Compound; Case; Theory; Remark; Result
oxygen interstitial in melt-quenched amorphous InGaZnO4 (270 K/ps); at a site where it rests at charge 0 as a peroxide ion, with O bonded to In at 2.17 Å, In at 2.23 Å, In at 2.24 Å, and O bonded to Ga at 1.90 Å, In at 2.25 Å; HSE06 (relaxed in HSE06); "a learned potential made the glass; not checked against measurements, and a related check on crystals missed; the RPA puts such levels lower in energy; one site in one model"; transition level below conduction band (0/-2) 1.09 eV
oxygen interstitial (O_i) in a-In-Ga-Zn-O with In:Ga:Zn = 4:1:1; at a site where it rests at charge 0 as a peroxide ion, with O bonded to In at 2.21 Å, In at 2.24 Å, and O bonded to In at 2.16 Å, In at 2.19 Å, In at 2.36 Å; DFT-r2SCAN; "a learned potential made the glass; not checked against measurements, and a related check on crystals missed; a single hole may be bound too weakly; one site in one model; includes a lasting rearrangement of the glass"; "transition level below conduction band (0/-1) 0.40 eV; transition level below conduction band (-1/-2) 0.72 eV; transition level above valence band (0/-1) 0.75 eV; transition level above valence band (-1/-2) 0.43 eV"
nitrogen substituting for oxygen in amorphous indium gallium zinc oxide (In:Ga:Zn = 3:1:2); at an O site originally bonded to In at 2.03 Å, In at 2.05 Å, In at 2.08 Å; DFT-r2SCAN; "a learned potential made the glass; not checked against measurements, and a related check on crystals missed; a single hole may be bound too weakly; one site in one model; the holes would rather be in the valence band"; "transition level below conduction band (+1/0) 1.54 eV; transition level above valence band (+1/0) -0.40 eV"
interstitial H in amorphous In-Ga oxide (In:Ga = 1:2); 180-atom sample no. 1; HSE06 (relaxed in HSE06); "a learned potential made the glass; not checked against measurements; the RPA puts such levels lower in energy"; "transition level below conduction band (+1/-1, between each charge's most stable site, counting only the hydride at -1) -0.63 eV; transition level below conduction band (+1/-1, between each charge's most stable site) -0.28 eV"
fluorine substituting for oxygen in amorphous indium gallium zinc oxide (In:Ga:Zn = 3:2:1); at an O site originally bonded to Ga at 1.84 Å, In at 2.08 Å, In at 2.11 Å; DD-PBE0; "a learned potential made the glass; not checked against measurements; one site in one model; includes a lasting rearrangement of the glass"; transition level below conduction band (+1/-1) -0.66 eV
amorphous gallium zinc oxide (5:1 Ga:Zn) with one O replaced by N; at an O site originally bonded to Ga at 1.83 Å, Ga at 1.86 Å, Ga at 1.93 Å; DD-PBE0; "a learned potential made the glass; not checked against measurements, and a related check on crystals missed; a single hole may be bound too weakly; one site in one model"; "transition level below conduction band (+1/0) 2.29 eV; transition level above valence band (+1/0) 2.40 eV"
amorphous indium gallium oxide (1:1 In:Ga) with one O replaced by N; at an O site originally bonded to In at 2.05 Å, In at 2.06 Å, In at 2.09 Å; DFT-HSE06; "a learned potential made the glass; not checked against measurements, and a related check on crystals missed; the RPA puts such levels lower in energy; one site in one model"; transition level below conduction band (+1/-1) 0.37 eV
O interstitial in amorphous In-Zn-O (In:Zn = 2:1); at a site where it rests at charge 0 as a peroxide ion, with O bonded to In at 2.21 Å, In at 2.27 Å, In at 2.27 Å, and O bonded to In at 2.09 Å, In at 2.36 Å, In at 2.64 Å; DD-PBE0; "a learned potential made the glass; not checked against measurements, and a related check on crystals missed; a single hole may be bound too weakly; one site in one model"; "transition level below conduction band (0/-1) 0.63 eV; transition level below conduction band (-1/-2) 1.41 eV; transition level above valence band (0/-1) 1.99 eV; transition level above valence band (-1/-2) 1.21 eV"
H interstitial in amorphous In-Ga-O (In:Ga = 2:1); 180-atom sample no. 2; HISS; "a learned potential made the glass; not checked against measurements"; "transition level below conduction band (+1/-1, between each charge's most stable site, counting only the hydride at -1) -0.70 eV; transition level below conduction band (+1/-1, between each charge's most stable site) -0.55 eV"
vacant O site in amorphous In–Ga oxide (In:Ga = 1:5); mean over samples; DFT-r2SCAN; "a learned potential made the glass; not checked against measurements; the RPA puts such levels lower in energy"; transition level below conduction band (+2/0, between each charge's most stable site) -0.15 eV
hydrogen interstitial (H_i) in a-In-Ga-Zn-O with In:Ga:Zn = 2:3:1; 174-atom sample no. 3; DFT-HSE06; "a learned potential made the glass; not checked against measurements; the RPA puts such levels lower in energy; the trap may ionise in a larger cell"; transition level below conduction band (+1/-1, between each charge's most stable site) -0.35 eV
interstitial O in amorphous In-Ga-Zn oxide (In:Ga:Zn = 1:1:4); at a site where it rests at charge 0 as a peroxide ion, with O bonded to Ga at 1.87 Å, Zn at 2.01 Å, and O bonded to In at 2.10 Å, Ga at 2.16 Å; HSE06 (relaxed in HSE06); "a learned potential made the glass; not checked against measurements, and a related check on crystals missed; one site in one model; includes a lasting rearrangement of the glass"; "transition level below conduction band (0/-1) 1.43 eV; transition level below conduction band (-1/-2) 1.80 eV; transition level above valence band (0/-2) 0.84 eV; transition level above valence band (0/-1) 1.03 eV; transition level above valence band (-1/-2) 0.65 eV"
interstitial H in amorphous In-Zn oxide (In:Zn = 1:5); 150-atom sample no. 1; DFT-r2SCAN; "a learned potential made the glass; not checked against measurements; the RPA puts such levels lower in energy"; transition level below conduction band (+1/-1, between each charge's most stable site, counting only the hydride at -1) -1.17 eV
oxygen vacancy in 10:1:1 amorphous In-Ga-Zn oxide (In:Ga:Zn cation ratio); mean over 7 sites with 4 In around the O site; DFT-HSE06; "a learned potential made the glass; not checked against measurements; the RPA puts such levels lower in energy; leaves out sites that trap nothing; some of its traps are shallow in r2SCAN, and may ionise in a larger cell"; "transition level below conduction band (+2/0) -0.47 eV; transition level below conduction band (+2/0, after any downhill hop at each charge) -0.67 eV"
O interstitial in amorphous Ga-Zn-O (Ga:Zn = 2:1); at a site where it rests at charge 0 as a peroxide ion, with O bonded to Ga at 1.94 Å, Ga at 1.96 Å, and O bonded to Ga at 1.89 Å, Zn at 2.33 Å; DFT-r2SCAN; "a learned potential made the glass; not checked against measurements, and a related check on crystals missed; the RPA puts such levels lower in energy; one site in one model"; transition level below conduction band (0/-2) 1.51 eV
nitrogen substituting for oxygen in amorphous indium gallium zinc oxide (In:Ga:Zn = 1:2:1); at an O site originally bonded to Ga at 1.85 Å, Zn at 1.94 Å, In at 2.27 Å; DFT-HSE06; "a learned potential made the glass; not checked against measurements, and a related check on crystals missed; the RPA puts such levels lower in energy; one site in one model"; transition level below conduction band (+1/-1) 1.07 eV
H interstitial in amorphous Ga-Zn-O (Ga:Zn = 1:1); 162-atom sample no. 5; HSE06 (relaxed in HSE06); "a learned potential made the glass; not checked against measurements; the RPA puts such levels lower in energy"; "transition level below conduction band (+1/-1, between each charge's most stable site, counting only the hydride at -1) -0.23 eV; transition level below conduction band (+1/-1, between each charge's most stable site) -0.06 eV"
oxygen vacancy in 1:4:1 amorphous In-Ga-Zn oxide (In:Ga:Zn cation ratio); 174-atom sample no. 7; DD-PBE0; "a learned potential made the glass; not checked against measurements"; transition level below conduction band (+2/0, between each charge's most stable site) 0.52 eV
single O2 molecule in an interstitial position in amorphous 5:1 In-Zn oxide; mean over sites beside voids; DD-PBE0; "a learned potential made the glass; not checked against measurements, and a related check on crystals missed"; "transition level below conduction band (0/-2) 0.44 eV; transition level below conduction band (0/-1) 0.69 eV; transition level below conduction band (-1/-2) 0.22 eV"
amorphous indium gallium oxide (3:1 In:Ga) with one O replaced by Cl; at an O site originally bonded to Ga at 1.89 Å, Ga at 1.98 Å, In at 2.15 Å, In at 2.45 Å; DFT-r2SCAN; "a learned potential made the glass; not checked against measurements; one site in one model; in a larger cell the conduction band may take its electrons; the ion has left its site, so it's more like an interstitial near a neutral vacancy; includes a lasting rearrangement of the glass"; transition level below conduction band (+1/-1) -1.74 eV
oxygen interstitial (O_i) in a-In-Ga-Zn-O with In:Ga:Zn = 4:2:3; at a site where it rests at charge 0 as a peroxide ion, with O bonded to Ga at 1.96 Å, In at 2.19 Å, and O bonded to In at 2.09 Å, Zn at 2.19 Å, In at 2.64 Å; DD-PBE0; "a learned potential made the glass; not checked against measurements, and a related check on crystals missed; one site in one model; includes a lasting rearrangement of the glass"; "transition level below conduction band (0/-2) 1.40 eV; transition level above valence band (0/-2) 1.82 eV"
nitrogen substituting for oxygen in amorphous indium gallium zinc oxide (In:Ga:Zn = 2:1:1); at an O site originally bonded to Ga at 1.87 Å, In at 2.05 Å, In at 2.14 Å; DFT-r2SCAN; "a learned potential made the glass; not checked against measurements, and a related check on crystals missed; a single hole may be bound too weakly; one site in one model"; "transition level below conduction band (0/-1) 0.15 eV; transition level above valence band (0/-1) 0.89 eV"
N on O's site in amorphous In-Ga-Zn oxide (In:Ga:Zn = 1:3:2); at an O site originally bonded to Ga at 1.85 Å, Ga at 1.87 Å, Ga at 1.89 Å; DD-PBE0; "a learned potential made the glass; not checked against measurements, and a related check on crystals missed; a single hole may be bound too weakly; one site in one model"; "transition level below conduction band (+1/0) 1.87 eV; transition level below conduction band (0/-1) 1.87 eV; transition level above valence band (+1/0) 1.99 eV; transition level above valence band (0/-1) 1.99 eV"
nitrogen substituting for oxygen in amorphous indium gallium zinc oxide (In:Ga:Zn = 5:1:6); at an O site originally bonded to Ga at 1.83 Å, Zn at 1.90 Å, In at 2.20 Å; HISS; "a learned potential made the glass; not checked against measurements, and a related check on crystals missed; a single hole may be bound too weakly; one site in one model"; "transition level below conduction band (+1/0) 0.70 eV; transition level below conduction band (0/-1) -0.04 eV; transition level above valence band (+1/0) 2.22 eV; transition level above valence band (0/-1) 2.95 eV"
vacant O site in amorphous In–Zn oxide (In:Zn = 1:3); 153-atom sample no. 5; DFT-r2SCAN; "a learned potential made the glass; not checked against measurements; the RPA puts such levels lower in energy"; transition level below conduction band (+2/0, between each charge's most stable site) -0.30 eV
an O vacancy holding one H in amorphous In-Ga-Zn oxide (In:Ga:Zn = 1:1:2); mean over sites; DFT-r2SCAN; "a learned potential made the glass; not checked against measurements; the RPA puts such levels lower in energy; some of its traps are shallow in r2SCAN, and may ionise in a larger cell"; "transition level below conduction band (+1/-1) -0.76 eV; transition level below conduction band (+1/-1, after any downhill hop at each charge) -0.89 eV"
oxygen interstitial (O_i) in a-In-Ga-Zn-O with In:Ga:Zn = 3:1:1; at a site where it rests at charge 0 as a peroxide ion, with O bonded to Zn at 1.97 Å, Ga at 2.04 Å, and O bonded to In at 2.09 Å, In at 2.19 Å; DFT-HSE06; "a learned potential made the glass; not checked against measurements, and a related check on crystals missed; the RPA puts such levels lower in energy; one site in one model"; transition level below conduction band (0/-2) 0.36 eV
amorphous gallium zinc oxide (1:5 Ga:Zn) with one O replaced by N; at an O site originally bonded to Ga at 1.82 Å, Ga at 1.84 Å, Zn at 1.98 Å; HISS; "a learned potential made the glass; not checked against measurements, and a related check on crystals missed; one site in one model"; "transition level below conduction band (+1/-1) 2.26 eV; transition level above valence band (+1/-1) 1.13 eV"
an interstitial O2 molecule in amorphous In2O3; at a site beside a void where it rests at charge 0 as a triplet O2 molecule, with O bonded to In at 2.50 Å, and O bonded to no metal; DFT-HSE06; "a learned potential made the glass; not checked against measurements, and a related check on crystals missed; one site in one model; includes a lasting rearrangement of the glass"; "transition level below conduction band (0/-2) 0.60 eV; transition level below conduction band (-1/-2) 0.15 eV"
hydrogen interstitial (H_i) in a-In-Ga-Zn-O with In:Ga:Zn = 1:3:6; 154-atom sample no. 7; DD-PBE0; "a learned potential made the glass; not checked against measurements"; "transition level below conduction band (+1/-1, between each charge's most stable site, counting only the hydride at -1) 0.11 eV; transition level below conduction band (+1/-1, between each charge's most stable site) 0.20 eV"
O-O dimer formed by self-trapped holes (peroxide, defect charge +2) in an amorphous oxide with cation ratio In:Ga:Zn = 2:1:2; on atoms within a few Å of an O site at the top of the valence band, originally bonded to In at 2.02 Å, In at 2.08 Å, Zn at 2.14 Å; DD-PBE0; "a learned potential made the glass; not checked against measurements, and a related check on crystals missed; one site in one model; includes a lasting rearrangement of the glass"; "transition level below conduction band (+2/0) 1.80 eV; transition level above valence band (+2/0) 1.29 eV"
oxygen interstitial (O_i) in a-In-Ga-Zn-O with In:Ga:Zn = 5:1:3; at a site where it rests at charge 0 as a peroxide ion, with O bonded to Ga at 2.03 Å, Zn at 2.14 Å, In at 2.37 Å, and O bonded to Zn at 2.13 Å, Zn at 2.21 Å, In at 2.31 Å; DFT-HSE06; "a learned potential made the glass; not checked against measurements, and a related check on crystals missed; the RPA puts such levels lower in energy; one site in one model"; transition level below conduction band (0/-2) 0.64 eV